Computed values

When As on the Te site (As_Te) (next to 3 W) in TaWTe₄ (space group P6̄m2, No. 187) (1 of 16 replaced) is calculated with rev-vdW-DF2 (remark: doubtful: the average over energy may be far from the value at the Fermi level itself, and can even change the other way), the DOS within ~0.4 eV of E_F is 0.520 states/eV per atom.
When Pd on the Cu site (Pd_Cu) (site 1 of 3) in Ag₃Cu₃AlSn (space group Pm, No. 6) (1 of 12 replaced) is calculated with DFT (PBE), the lattice constant a is 4.898 angstrom, the b-axis lattice constant is 4.466 angstrom, the lattice constant c is 5.905 angstrom, the mean dopant–neighbour distance over the 12 closest atoms is 2.861 angstrom and the relative change in volume per atom is 0.463 %.
When HfZrCN (space group R3m) is calculated with DFT (PBEsol), the E_f is -1.52 eV atom⁻¹.
When the (101) surface of BaFe₂P₂ (space group I4/mmm, No. 139) (3.6 Å thick) is calculated with SevenNet-l3i5 (machine-learned potential), the γ_surf is 1.18 J/m².
We ran PET-OMAD-S (machine-learned potential) on Pt₄Tl₂P₃I₃ (space group P3m1, No. 156) and found that its V/N is 22.8 Å³/atom.
When the (110) surface of AgNiAl (space group I4mm, No. 107) (10.6 Å thick) is calculated with r2SCAN meta-GGA (remark: doubtful: it includes the strain energy of another functional's geometry), the γ_surf is 1.44 J/m².
When a neutral Li interstitial (Liᵢ) in ordered Na₀.₅Li₀.₅Ga₄ (space group C2/m, No. 12) (30 atoms per supercell) is calculated with r2SCAN meta-GGA, the DOS within ~0.4 eV of E_F is 0.181 states/eV per atom.
When a sheet of MnI2 (space group P-3m1) (2 layers) is calculated with rev-vdW-DF2 (remark: not the ground state), the EA is 4.62 eV.
When SrNbO₃ (space group P4/mbm, No. 127) is calculated with SCAN, the DOS within ~0.4 eV of E_F is 0.240 states/eV per atom.
When ordered Bi₂S₀.₅Se₁.₅Te (space group C2/m, No. 12) is calculated with PBE+D3(BJ), the lattice constant a is 19.48 angstrom, the b-axis lattice constant is 4.191 angstrom, the lattice constant c is 7.263 angstrom, the ρ_calc is 7.670 g/cm³, the ⟨d_NN⟩ is 2.924 angstrom and the angle β between the conventional lattice vectors a and c is 96.60 degrees.
We ran DFT (PBE) on neutral antisite C on the N sublattice (C_N) (next to 5 Hf and 1 Ti) in ordered Hf₁.₅Ti₀.₅CN (space group P4mm, No. 99) (32 atoms per supercell) and found that its average outward breathing displacement of the defect's nearest neighbours is -0.019 angstrom and its largest displacement of a host atom is 0.050 angstrom.
When C on the B site (C_B) in hexagonal HfB₂ (1 of 16 replaced) is calculated with DFT (PBEsol), the lattice constant a is 3.107 angstrom, the lattice constant c is 3.458 angstrom, the mean dopant–neighbour distance over the 3 closest atoms is 1.768 angstrom and the relative change in volume per atom is -0.955 %.
When the (0001) surface of GdCl3 (space group P63/m) (6.1 Å film) is calculated with DFT (PBE), the EA is 5.83 eV.
When Cl on the N site (Cl_N) (site 5 of 5) in ordered Ta₀.₂Nb₀.₈N (space group Amm2, No. 38) (10% Cl-doped) is calculated with DFT (PBEsol), the lattice constant a is 2.897 angstrom, the b-axis lattice constant is 2.961 angstrom, the lattice constant c is 25.91 angstrom, the mean dopant–neighbour distance over the 6 closest atoms is 2.352 angstrom and the relative change in volume per atom is 4.388 %.
We ran DFT (PBE) on La₂TeSO₂ (space group Aem2, No. 39) and found that its E_f is -2.53 eV atom⁻¹.
When a neutral vacancy on the Sn sublattice (V_Sn) (site 1 of 4) in CaPbSn₂ (space group P2/m, No. 10) (24 atoms per supercell) is calculated with DFT (PBE), the average outward breathing displacement of the defect's nearest neighbours is -0.031 angstrom and the largest displacement of a host atom is 0.157 angstrom.
We ran DFT (PBE) on P substituting for S (4-fold site) in NaS2 (space group I-42d) (1 in 16) and found that its lattice constant a is 9.714 angstrom, its lattice constant c is 12.05 angstrom, its average distance from the impurity site to its closest neighbour is 2.034 angstrom and its relative change in volume per atom is 1.423 %.
We ran DFT-LDA on the (11-20) surface of NiTeSe (space group P3m1) (9.2 Å film) and found that its work function is 5.00 eV.
When Cd substituting for Al in AgCuAl (space group Imm2) (11.1% Cd) is calculated with DFT-LDA, the DOS within ~0.4 eV of E_F is 0.233 states/eV per atom.
When a sheet of InGaSe2 (space group R3m) (1 layer) is calculated with MS2 (remark: doubtful), the EA is 4.31 eV.
Experimentally, CdTe (F-43m) has a longitudinal speed of sound of 3.35 km/s (zincblende), a transverse speed of sound of 1.7 km/s (zincblende, 300 K) and a Debye temperature of 162 K (cubic, 300 K). When zinc-blende CdTe (space group F-43m) is calculated with PBE+D3(BJ), the longitudinal acoustic velocity (polycrystalline average) is 3.149 km s⁻¹, the transverse elastic wave velocity in the polycrystal is 1.489 km s⁻¹ and the elastic-constant Debye temperature T_D is 152.3 K.
When a neutral vacancy on the O sublattice (V_O) (10-fold site) in ordered Hf₀.₇₅Zr₀.₂₅O₂ (space group I4̄2m, No. 121) (supercell size: 24 atoms, reference: pure elements) is calculated with r2SCAN meta-GGA (remark: doubtful: it includes the strain energy of another functional's geometry), the E_f is 6.50 eV.
When Hf on the Zr site (Hf_Zr) (site 2 of 3) in Zr₃WMo₂N₆ (space group R3, No. 146) (11.1% Hf-doped) is calculated with DFT (PBEsol), the DOS within ~0.4 eV of E_F is 0.262 states/eV per atom.
When Ga₃Se₂S (space group Cm, No. 8) is calculated with PBE+D3(BJ), the lattice constant a is 15.88 angstrom, the b-axis lattice constant is 3.724 angstrom, the lattice constant c is 11.66 angstrom, the ρ_calc is 4.679 g/cm³, the ⟨d_NN⟩ is 2.426 angstrom and the angle β between the conventional lattice vectors a and c is 124.7 degrees.